Computed values

Formula  Symmetry  Functional  Result
La2Sc3Si4  Pnma  DFT (r2SCAN)  lanthanum 5d occupation number per atom 2.3; band center ε_5d − E_F of occupied La states -2.28 eV; lanthanum 4f occupation number per atom 0.1; band center ε_4f − E_F of occupied La states -1.66 eV; scandium 3d occupation number per atom 1.8; band center ε_3d − E_F of occupied Sc states -1.74 eV
Ti3RuCu2  P4/mmm, no. 123  DFT (r2SCAN)  titanium 3d occupation number per atom 2.9; band center ε_3d − E_F of occupied Ti states -2.05 eV; ruthenium 4d occupation number per atom 7.4; band center ε_4d − E_F of occupied Ru states -3.06 eV; copper 3d occupation number per atom 9.6; band center ε_3d − E_F of occupied Cu states -3.53 eV
TaV3C  Pnma, no. 62  DFT (r2SCAN)  tantalum 5d occupation number per atom 4.0; band center ε_5d − E_F of occupied Ta states -2.17 eV; vanadium 3d occupation number per atom 4.0; band center ε_3d − E_F of occupied V states -1.79 eV; carbon 2p occupation number per atom 3.5; band center ε_2p − E_F of occupied C states -4.35 eV
C8H6Br2HgN4  P2_1/c, no. 14  r2SCAN+rVV10  hydrogen 1s occupation number per atom 0.7; VBM-referenced center of mass of the occupied H 1s partial DOS -6.15 eV; bromine 4p occupation number per atom 5.5; VBM-referenced center of mass of the occupied Br 4p partial DOS -1.53 eV
C9H8INO2S  P-1  r2SCAN+rVV10  nitrogen 2p occupation number per atom 3.5; VBM-referenced center of mass of the occupied N 2p partial DOS -3.35 eV; sulfur 3p occupation number per atom 3.6; VBM-referenced center of mass of the occupied S 3p partial DOS -3.68 eV; iodine 5p occupation number per atom 4.8; VBM-referenced center of mass of the occupied I 5p partial DOS -1.68 eV
Ba2NH  R-3m  DFT (r2SCAN)  barium 5p occupation number per atom 6.0; VBM-referenced center of mass of the occupied Ba 5p partial DOS -12.55 eV; nitrogen 2p occupation number per atom 4.7; VBM-referenced center of mass of the occupied N 2p partial DOS -0.49 eV; hydrogen 1s occupation number per atom 1.6; VBM-referenced center of mass of the occupied H 1s partial DOS -2.74 eV
BaMg2IrZn  P4/mmm  DFT (r2SCAN)  barium 5p occupation number per atom 6.0; band center ε_5p − E_F of occupied Ba states -14.31 eV; iridium 5d occupation number per atom 8.8; band center ε_5d − E_F of occupied Ir states -2.24 eV; zinc 3d occupation number per atom 10; band center ε_3d − E_F of occupied Zn states -6.73 eV
CaCrRhP2  I-4m2, no. 119  DFT (r2SCAN)  chromium 3d occupation number per atom 5.2; band center ε_3d − E_F of occupied Cr states -2.28 eV; rhodium 4d occupation number per atom 8.4; band center ε_4d − E_F of occupied Rh states -3.37 eV; phosphorus 3p occupation number per atom 3.8; band center ε_3p − E_F of occupied P states -4.79 eV
HgGaSeCl  P3m1, no. 156  r2SCAN+rVV10  mercury 5d occupation number per atom 10; VBM-referenced center of mass of the occupied Hg 5d partial DOS -4.81 eV; gallium 4s occupation number per atom 1.0; VBM-referenced center of mass of the occupied Ga 4s partial DOS -8.30 eV; gallium 4p occupation number per atom 1.7; selenium 4p occupation number per atom 4.4
Sc5In2Sb  I4/mcm  DFT (r2SCAN)  antimony 5s occupation number per atom 1.6; band center ε_5s − E_F of occupied Sb states -10.06 eV; antimony 5p occupation number per atom 4.0; band center ε_5p − E_F of occupied Sb states -3.30 eV
K2HgZrI6  R3  r2SCAN+rVV10  potassium 3p occupation number per atom 6.0; VBM-referenced center of mass of the occupied K 3p partial DOS -13.95 eV; mercury 5d occupation number per atom 10; VBM-referenced center of mass of the occupied Hg 5d partial DOS -4.95 eV; zirconium 4d occupation number per atom 2.6; iodine 5p occupation number per atom 5.4
Ag2InGa2  P6_3/mmc, no. 194  DFT (r2SCAN)  silver 4d occupation number per atom 9.7; band center ε_4d − E_F of occupied Ag states -5.52 eV; indium 5s occupation number per atom 1.4; band center ε_5s − E_F of occupied In states -5.23 eV; indium 5p occupation number per atom 2.0; band center ε_5p − E_F of occupied In states -3.06 eV
CaPd5Au6  Cmmm, no. 65  DFT (r2SCAN)  palladium 4d occupation number per atom 9.5; band center ε_4d − E_F of occupied Pd states -2.11 eV; gold 5d occupation number per atom 9.7; band center ε_5d − E_F of occupied Au states -4.21 eV
ScZr5Ga3  P6_3/mcm, no. 193  DFT (r2SCAN)  gallium 4p occupation number per atom 2.5; band center ε_4p − E_F of occupied Ga states -2.09 eV
Y5Ir2In4  Pbam, no. 55  DFT (r2SCAN)  indium 5p occupation number per atom 2.2; band center ε_5p − E_F of occupied In states -2.18 eV
ScZr3Fe  Pnma, no. 62  DFT (r2SCAN)  scandium 3d occupation number per atom 1.8; band center ε_3d − E_F of occupied Sc states -1.25 eV; zirconium 4d occupation number per atom 3.1; band center ε_4d − E_F of occupied Zr states -1.54 eV; iron 3d occupation number per atom 6.9; band center ε_3d − E_F of occupied Fe states -1.84 eV